Simulation summary

[r2SCAN meta-GGA] quartz (SiO2) in #154, pair made of hydrogen in an interstitial position and fluorine in an interstitial position, charge 0, atom: Si with 3 O at 1.60 to 1.62 Å and 1 F at 1.62 Å, 1.6 Å from the defect: Bader charge of Si (ground state) = 3.24 e, change in the Bader charge of Si (from the perfect crystal) = 0.01 e
[r2SCAN on r2SCAN+rVV10 geometries] Si(100)-(2×1), with one NH2 and one H on each dimer, and every NH2 on the same side of the row, Si atom (bonded to H and 3 Cl, and to N of the surface) of intact adsorbed SiHCl3, coverage 0.85 per nm²: Bader charge of Si (ground state) = 2.82 e, Bader charge of Si (with the core hole, counting its charge) = 2.09 e, adsorbate's gain of Bader electrons with the core hole (which overstates the charge transfer) = 0.35